First-principles data

Within HSE06, the Zr–Zr complex (Zr_Al–Zr_Al) in w-aluminium nitride (charge +1, spin 1/2, about Cs symmetry, nucleus: Al with 4 N at 1.88 to 1.89 Å, 5.33 Å from the atom with the most spin) is found to have a ²⁷Al quadrupolar coupling constant of 1.46 MHz, a ηQ of 0.51, a spin density integrated over the atom's Voronoi cell of 0.004 electrons, a s-orbital spin population in the atom's PAW sphere of 0.001 electrons and a l = 1 component of the spin population in the atom's PAW sphere of 0.001 electrons. The Ca–vacancy complex (Ca_Al–Vac_O) in corundum (aluminium oxide) (charge 0, spin 1/2, about C1 symmetry, nucleus: Al with 5 O at 1.80 to 1.97 Å, 2.91 Å from the atom with the most spin) was studied in HSE06, where its ²⁷Al quadrupolar coupling constant equals 3.74 MHz, its ηQ equals 0.48, its spin density integrated over the atom's Voronoi cell equals 0.160 electrons, its s-orbital spin population in the atom's PAW sphere equals 0.009 electrons, its l = 1 component of the spin population in the atom's PAW sphere equals 0.021 electrons and its d-projected spin magnetization within the atom's PAW sphere equals 0.012 electrons.